When K7LiS4 (No. 215) is calculated with DFT-LDA (remark: doubtful: the cell and its end members may not have kept one structure), the mixing energy relative to Li2S and K2S in the Fm-3m structure is 71.26 meV/atom. When K3Li5S4 (No. 215) is calculated with DFT-LDA (remark: doubtful: the cell and its end members may not have kept one structure), the mixing energy relative to Li2S and K2S in the Fm-3m structure is 221.6 meV/atom.